Computed values

[DD-RSH-CAM] BiSbTe3 (space group P2/m), Cd_Bi, alloy with an ordered atomic arrangement: distance from the Cd atom to its nearest neighbour, Te (charge -1) = 2.96 Å, displacement of the Cd atom from the lattice site (charge -1) = 0.09 Å